Calculated properties

ωB97M-V/SMD//B3LYP-D4 predicts that aqueous Ge-Si scission with OH⁻ as the etching species (GeH₂(SiH₃)-SiH₃ cluster for SiGe) (no further explicit waters, etchant at 1 mol/L, direct path with no adduct) (remark: this method missed its lab check; no saddle was found, so a constrained structure stands in for it; with so few waters the separated reactants lie too high, so the etchant seems too reactive) has a ΔE_elec(TS1), Ge–O forms and Ge–Si breaks, referenced to separated reactants of 38.7 kJ/mol.
ωB97M-V/SMD//B3LYP-D4 predicts that Ta–O bond breaking mediated by two HF in the Ta₂O₅ model compound TaO(OH)₂-OTaO(OH)₂ in water (3 further explicit waters, etchant at 1 mol/L, its parts already together, a path on which the metal first binds the new group) (remark: this method missed its lab check; includes the metal's uptake of water; the metal may hold too few waters; forms with a further bridge, which can be much lower, were left out) has an electronic energy of TS1 (Ta–F bond formation and H transfer) relative to the separated reactants of -155.0 kJ/mol, a ZPE-uncorrected electronic energy of TS2 relative to separated reactants, Ta-F forming plus H transfer of -167.0 kJ/mol and a relative electronic energy of intermediate 2 with the bond uncleaved and a new ligand other than water at the metal center (separated reactants = 0) of -251.6 kJ/mol.